Calculated properties

## gas-phase dissociative electron attachment e⁻ + GeCl3(NHMe) → GeCl2(NHMe) + Cl⁻
CCSD(T)//ωB97X-D3(BJ) results
remark: not checked against measurements
thermodynamic energy threshold E_thr at 0 K: 0.37 eV

## gas-phase ion-pair formation e⁻ + YEt2(OH) → YEt(OH)⁺ (rearranged) + C2H5⁻ + e⁻
r2SCAN-D4//ωB97X-D3(BJ) results
remark: not checked against measurements
thermodynamic energy threshold E_thr at 0 K: 8.19 eV

## electron-induced dipolar dissociation of gaseous LaCl3(CO) into Cl⁻ and LaCl2(CO)⁺
CCSD(T)//ωB97X-D3(BJ) results
remark: not checked against measurements
thermodynamic energy threshold E_thr at 0 K: 7.62 eV

## gas-phase dissociative electron attachment e⁻ + SbH(tBu)2 → SbH(tBu) + tBu⁻
r2SCAN-D4//ωB97X-D3(BJ) results
remark: not checked against measurements
thermodynamic energy threshold E_thr at 0 K: 1.95 eV

## the gas-phase dissociative electron attachment e⁻ + Mg(OH)(acac) → Mg(acac) + OH⁻, acac: acetylacetonato
ωB97M-V//ωB97X-D3(BJ) results
remark: not checked against measurements
thermodynamic energy threshold E_thr at 0 K: 3.27 eV

## gas-phase dissociative ionization e⁻ + Se(NEtMe)2 → Se(NEtMe) + NEtMe⁺ (rearranged) + 2 e⁻
PBE0-D3(BJ)//ωB97X-D3(BJ) results
remark: not checked against measurements
thermodynamic energy threshold E_thr at 0 K: 6.94 eV

## the gas-phase ion-pair formation e⁻ + YCp2H → YCp2⁺ + H⁻ + e⁻
PBE0-D3(BJ)//ωB97X-D3(BJ) results
remark: not checked against measurements
thermodynamic energy threshold E_thr at 0 K: 7.18 eV

## gas-phase dissociative electron attachment e⁻ + Sc(vinyl)3 → Sc(vinyl)2 + C2H3⁻
r2SCAN-D4//ωB97X-D3(BJ) results
remark: not checked against measurements
thermodynamic energy threshold E_thr at 0 K: 2.95 eV

## the gas-phase dissociative electron attachment e⁻ + Mo(NtBu)(OH) → Mo(NtBu) + OH⁻
CCSD(T)//ωB97X-D3(BJ) results
remark: not checked against measurements; some of this molecule's thresholds have a large triples correction; a ground state's spin is unsure; spin-contaminated
thermodynamic energy threshold E_thr at 0 K: 3.25 eV

## the gas-phase dissociative electron attachment e⁻ + Ti(OMe)4(OMe2) → Ti(OMe)3(OMe2) + OCH3⁻
ωB97M-V//ωB97X-D3(BJ) results
remark: not checked against measurements
thermodynamic energy threshold E_thr at 0 K: 2.29 eV

## gas-phase dissociative electron attachment e⁻ + LaEt2(NH2) → LaEt2 + NH2⁻
ωB97M-V//ωB97X-D3(BJ) results
remark: not checked against measurements
thermodynamic energy threshold E_thr at 0 K: 3.51 eV

## the gas-phase dissociative ionization e⁻ + SbMe2Ph → SbMePh + CH3⁺ + 2 e⁻
r2SCAN-D4//ωB97X-D3(BJ) results
remark: not checked against measurements
thermodynamic energy threshold E_thr at 0 K: 12.37 eV

## gas-phase dissociative ionization e⁻ + MnCp(CO)2(CNMe) → MnCp(CO)(CNMe) + CO⁺ + 2 e⁻, CNMe: methyl isocyanide
PBE0-D3(BJ)//ωB97X-D3(BJ) results
remark: the double hybrid and the other functionals disagree; a ground state's spin is unsure
thermodynamic energy threshold E_thr at 0 K: 15.90 eV

## gas-phase dissociative electron attachment e⁻ + V(NtBu)I3 → V(NtBu)I2⁻ + I
PBE0-D3(BJ)//ωB97X-D3(BJ) results
remark: not checked against measurements; the double hybrid and the other functionals disagree
thermodynamic energy threshold E_thr at 0 K: -0.40 eV

## the gas-phase dissociative ionization e⁻ + WF5(NiPr2) → WF5⁺ + NiPr2 + 2 e⁻
r2SCAN-D4//ωB97X-D3(BJ) results
remark: not checked against measurements
thermodynamic energy threshold E_thr at 0 K: 11.87 eV

## gas-phase dissociative electron attachment e⁻ + MnCp(CO)2(PF3) → MnCp(CO)2 + PF3⁻
PBE0-D3(BJ)//ωB97X-D3(BJ) results
remark: not checked against measurements; the double hybrid and the other functionals disagree; a ground state's spin is unsure
thermodynamic energy threshold E_thr at 0 K: 2.14 eV

## gas-phase dissociative electron attachment e⁻ + 4-MeOC6H4NH2 → C7H8NO⁻ (SMILES COc1ccc([NH])cc1) + H, parent molecule: 4-methoxyaniline
CCSD(T)//ωB97X-D3(BJ) results
remark: not checked against measurements
thermodynamic energy threshold E_thr at 0 K: 2.32 eV

## gas-phase dissociative ionization e⁻ + Ge(OEt)2 → Ge(OEt)⁺ + OEt + 2 e⁻
CCSD(T)//ωB97X-D3(BJ) results
remark: not checked against measurements; a structure keeps a stray imaginary mode
thermodynamic energy threshold E_thr at 0 K: 10.41 eV

## the gas-phase dissociative ionization e⁻ + ZnMe(NMe2) → ZnMe + NMe2⁺ (rearranged) + 2 e⁻
CCSD(T)//ωB97X-D3(BJ) results
remark: not checked against measurements
thermodynamic energy threshold E_thr at 0 K: 8.93 eV

## gas-phase ion-pair formation e⁻ + Hf(allyl)(NMe2)3 → Hf(NMe2)3⁺ + allyl⁻ + e⁻
ωB97M-V//ωB97X-D3(BJ) results
remark: not checked against measurements
thermodynamic energy threshold E_thr at 0 K: 7.82 eV

## the gas-phase dissociative electron attachment e⁻ + Cr(CO)5(NH3) → Cr(CO)5⁻ + NH3
r2SCAN-D4//ωB97X-D3(BJ) results
remark: not checked against measurements
thermodynamic energy threshold E_thr at 0 K: -1.13 eV

## gas-phase dissociative ionization e⁻ + As(SMe)3 → As(SMe)2 + SMe⁺ (rearranged) + 2 e⁻
ωB97M-V//ωB97X-D3(BJ) results
remark: not checked against measurements
thermodynamic energy threshold E_thr at 0 K: 10.29 eV

## the gas-phase dissociative electron attachment e⁻ + SbMe2(NHtBu) → SbMe(NHtBu)⁻ + CH3
B2GP-PLYP-D3(BJ)//ωB97X-D3(BJ) results
remark: not checked against measurements
thermodynamic energy threshold E_thr at 0 K: 1.50 eV

## gas-phase dissociative ionization e⁻ + Y(OH)(OEt)2 → Y(OH)(OEt) + OEt⁺ (rearranged) + 2 e⁻
B2GP-PLYP-D3(BJ)//ωB97X-D3(BJ) results
remark: not checked against measurements
thermodynamic energy threshold E_thr at 0 K: 11.02 eV